Calculations on the (110) In4Rh5Mn surface (P4/mmm, No. 123) (4.5 Å film) with HSE03 yield a density of states within about 0.2 eV of the Fermi level of 0.386 states/eV per atom, a spin polarisation near the Fermi level of 2.24 % and a largest spin moment on one atom of 4.270 μB.
Calculations on YHSe2 (P21/m, No. 11) with vdW-DF2 yield a volume of 27 Å³ per atom.
Calculations on the (110) Sn2InCu surface (P4/mmm, No. 123) (11.3 Å film) with vdW-DF3-opt1 (remark: doubtful: it includes the strain energy of another functional's geometry) yield a surface energy of 0.5 J/m².
Calculations on In4N3As (Cm, No. 8) with DFT-PBEsol yield a density of states within about 0.4 eV of the Fermi level of 0.096 states/eV per atom.
With DFT (r2SCAN), we obtain for the neutral Ru(Ti) defect (site 3 of 4) in Cu2Ru3TaTi4 (Cm, No. 8) (30-atom cell) a density of states within about 0.4 eV of the Fermi level of 0.645 states/eV per atom.
With SCAN, we obtain for an atomically thin sheet of BiSnSe (P3m1, No. 156) (1 layer) (remark: doubtful: it includes the strain energy of another functional's geometry) a formation energy of -0.1 eV per atom.
With DFT (r2SCAN), we obtain for Co5Nb (F-43m, No. 216) a density of states within about 0.4 eV of the Fermi level of 1.141 states/eV per atom, a spin polarisation near the Fermi level of -61.14 % and a largest spin moment on one atom of 1.728 μB.
Calculations on a neutral Ru-on-Ir antisite in Mo5RuIrAl (Pmm2) (32-atom cell) with rev-vdW-DF2 yield a density of states within about 0.4 eV of the Fermi level of 0.657 states/eV per atom.
With DFT-PBEsol, we obtain for the (100) Co5Fe2Ti surface (I4/mmm, No. 139) (9.6 Å film) (remark: doubtful) a surface energy of 2.6 J/m².
With hybrid DFT (HSE06), we obtain for the Li(Ag) defect (site 1 of 2) in Al5Ag4 (P-1, No. 2) (1 in 16) a density of states within about 0.4 eV of the Fermi level of 0.284 states/eV per atom.
Calculations on the neutral v(Si) defect (site 1 of 4) in TiHfSi4 (Pmma, No. 51) (48-atom cell) with DFT (r2SCAN) yield a density of states within about 0.4 eV of the Fermi level of 0.239 states/eV per atom.
Calculations on the (110) Bi2MgSr2 surface (Cmc21, No. 36) (9.4 Å film) with r2SCAN+D3(BJ)-ATM yield an electron affinity of 2.3 eV.
With HISS, we obtain for Ir6RuMnNb4 (C2/m, No. 12) a density of states within about 0.4 eV of the Fermi level of 0.351 states/eV per atom, a spin polarisation near the Fermi level of -27.10 % and a largest spin moment on one atom of 4.123 μB.
With DFT-PBEsol, we obtain for HgZnSe2 (Cm) a bulk modulus of 57 GPa.
With DFT (r2SCAN), we obtain for the (100) surface of TaRhSi (Pnma) (9.5 Å film) a mean distance to the nearest neighbour of 2.467 Å, a distance between the film's outermost nuclei of 9.171 Å and a shortest distance between two atoms of 2.350 Å.
With hybrid DFT (HSE06), we obtain for the (0001) Al2YbGe2 surface (P-3m1, No. 164) (13.5 Å film) a calculated band gap of 0.0 eV.
Calculations on InPtRhHf (I-4m2, No. 119) with r2SCAN+SOC (remark: doubtful: it includes the strain energy of another functional's geometry) yield a formation energy of -0.9 eV per atom.
Calculations on the neutral H(i) defect in TiSnF6 (C2/c, No. 15) (48-atom cell, from the pure elements) with hybrid DFT (HSE06) (remark: doubtful: it includes the strain energy of another functional's geometry) yield a formation energy of 1.0 eV.
With hybrid DFT (HSE06), we obtain for the Ge(Al) defect in AlCu4Ti3 (Pmm2, No. 25) (1 in 4) a density of states within about 0.4 eV of the Fermi level of 0.416 states/eV per atom.
With SOGGA, we obtain for the (111) Ni2As surface (Fm-3m, No. 225) (15.6 Å film) a density of states within about 0.2 eV of the Fermi level of 0.834 states/eV per atom.
With DFT (LDA), we obtain for the Bi(Mo) defect in WC-type molybdenum monocarbide (1 in 18) a density of states within about 0.4 eV of the Fermi level of 0.280 states/eV per atom.
With r2SCAN+D3(BJ), we obtain for Mo2W2S5Se3 (Cm, No. 8) a lattice constant a of 25.99 Å, a lattice constant b of 3.216 Å, a lattice constant c of 5.566 Å and a β of the conventional cell of 101.9 °.
Calculations on the neutral v(O) defect (next to 3 Cd and 1 Sn) in SnCdO2 (P1, No. 1) (24-atom cell) with HSE06+D3(BJ) yield a calculated widest gap near the Fermi level of 1.426 eV and a calculated gap between filled and empty levels of 1.426 eV.
Calculations on the neutral Va(F) defect (site 2 of 2) in RbH4VO2F4 (C2/c, No. 15) (24-atom cell) with PBEsol+DMFT yield a largest lasting moment of a d shell in the paramagnet of 2.958 μB and a largest instantaneous moment of a d shell of 3.008 μB.